DFT-r2SCAN run on Fr2Be3S4 [Ibam] finished: nearest neighbours (Be–S) = 2.15 Å, nearest neighbours (Fr–S) = 3.55 Å
r2SCAN+U run on Cs₂KWF₆ [R3̄m] finished: nearest neighbours (W–F) = 2.07 Å, nearest neighbours (K–F) = 2.43 Å, nearest neighbours (Cs–F) = 3.17 Å
r2SCAN+U run on PbBi₂Fe₂TiO₉ [Cmm2] finished: nearest neighbours (Ti–O) = 1.74 Å, nearest neighbours (Fe–O) = 1.84 Å, nearest neighbours (Bi–O) = 2.25 Å, nearest neighbours (Pb–O) = 2.45 Å
DFT-r2SCAN run on Ca₂MnPt₇P₃ [I4̄m2] finished: nearest neighbours (Pt–P) = 2.28 Å, nearest neighbours (Mn–Pt) = 2.81 Å, nearest neighbours (Pt–Pt) = 2.81 Å, nearest neighbours (Ca–P) = 3.03 Å
DFT-r2SCAN run on YbMn₆Ge₆ [Amm2] finished: nearest neighbours (Ge–Ge) = 2.51 Å, nearest neighbours (Mn–Ge) = 2.53 Å, nearest neighbours (Yb–Ge) = 2.81 Å
r2SCAN+U run on strontium cobaltate [P6₃/mmc] finished: nearest neighbours (Co–O) = 1.87 Å, nearest neighbours (Sr–O) = 2.70 Å
DFT-r2SCAN run on SrRhZn₂Ga [P4/mmm] finished: nearest neighbours (Rh–Ga) = 2.36 Å, nearest neighbours (Rh–Zn) = 2.41 Å, nearest neighbours (Sr–Zn) = 3.37 Å
r2SCAN+U run on RbFe₂F₆ [Pnma] finished: nearest neighbours (Fe–F) = 1.92 Å, nearest neighbours (Rb–F) = 2.90 Å
DFT-r2SCAN run on MnCu₄Zn [C2/m] finished: nearest neighbours (Cu–Cu) = 2.54 Å, nearest neighbours (Cu–Zn) = 2.57 Å, nearest neighbours (Mn–Cu) = 2.58 Å
DFT-r2SCAN run on MoCo₂Ge₃ [Pmc2₁] finished: nearest neighbours (Co–Ge) = 2.33 Å, nearest neighbours (Mo–Ge) = 2.53 Å
DFT-r2SCAN run on Y₇RuS₅ [Cmc2₁] finished: nearest neighbours (Y–S) = 2.71 Å, nearest neighbours (Y–Ru) = 2.76 Å
DFT-r2SCAN run on SrCa₂Zn₂In₂ [R3̄m] finished: nearest neighbours (Zn–In) = 2.77 Å, nearest neighbours (Ca–In) = 3.14 Å, nearest neighbours (Sr–Zn) = 3.56 Å
DFT-r2SCAN run on Ba₄CaZn [P4/mmm] finished: nearest neighbours (Ba–Zn) = 3.51 Å, nearest neighbours (Ba–Ba) = 3.80 Å, nearest neighbours (Ca–Ca) = 4.17 Å
DFT-r2SCAN run on TiTa4B6 [Cmmm] finished: nearest neighbours (B–B) = 1.74 Å, nearest neighbours (Ta–B) = 2.36 Å, nearest neighbours (Ti–B) = 2.42 Å
DFT-r2SCAN run on Na5SnAs3 [P21/c] finished: nearest neighbours (Sn–As) = 2.60 Å, nearest neighbours (Na–As) = 2.92 Å
DFT-r2SCAN run on Ba2GaF8 [P-1] finished: nearest neighbours (Ga–F) = 1.87 Å, nearest neighbours (F–F) = 2.43 Å, nearest neighbours (Ba–F) = 2.65 Å